Computed values

harmonic transition-state theory on RPBE//rev-vdW-DF2 predicts that the elementary step cyclo[CCCH2CH2CHCHCH2CH]* + O* -> cyclo[CCCH2CH2CCHCH2CH]* + OH* on the Rh(211) surface has a log10 of the forward reaction rate per site in s⁻¹ at unit coverages and 200 °C of -5.2, a log10 of the forward reaction rate per site in s⁻¹ at unit coverages and 300 °C of -2.0, a log10 of the forward reaction rate per site in s⁻¹ at unit coverages and 400 °C of 0.3 and a log10 of the reverse rate coefficient in s⁻¹ per surface site at 300 °C, for unit coverages of the reacting species of 0.3.

r2SCAN+rVV10 gives the reaction Si-C + H2O → Si-OH + H-C of one molecule with one Si-C bond in hydrogenated a-SiC containing 42 atom % H (Si40C44H60 supercell) (at one 1.9 Å bond picked for a low transition state, with the attacked Si bonded to 4 C, and the leaving C to 4 Si at angles of 86°, 121° and 122° to the bond, before the molecule comes) (remark: the glass is a bond-switching model) a q_Bader(attacked Si) of 2.72 e and a leaving C Bader charge of -2.68 e.

r2SCAN+rVV10//rev-vdW-DF2 gives adsorbed CH3 on the Si/Ti-terminated (0001) surface of Ti5Si3 (1.44 nm² cell) (remark: not checked against measurements; run without spin, with rev-vdW-DF2's change with spin added; the program warned about an electronic state) an average E_ads at 0.7 adsorbates/nm², negative for exothermic adsorption of -3.15 eV, an average E_ads at 5.6 adsorbates/nm², negative for exothermic adsorption of -2.15 eV, an average E_ads at 6.9 adsorbates/nm², negative for exothermic adsorption of -2.02 eV and an average E_ads at 8.3 adsorbates/nm², negative for exothermic adsorption of -1.89 eV.

r2SCAN ΔSCF on r2SCAN+rVV10 geometries gives a C atom (bonded to O and Ru, and to 2 Mo of the surface) of intact adsorbed RuCpEt(CO)2 on p(2×1)-O/Mo(110) (0.5 ML, threefold hollow) (coverage 0.89 per nm²) (remark: not checked against measurements) a core-level C 1s binding-energy shift (relative to C bonded to O and Ru in gaseous RuCpEt(CO)2, after adding the adsorbate-free surface's work function) of -2.16 eV, an initial-state part of the C 1s shift (relative to C bonded to O and Ru in gaseous RuCpEt(CO)2, after adding the adsorbate-free surface's work function) of 0.97 eV and a final-state (screening) part of the C 1s shift (relative to C bonded to O and Ru in gaseous RuCpEt(CO)2, after adding the adsorbate-free surface's work function) of -3.13 eV.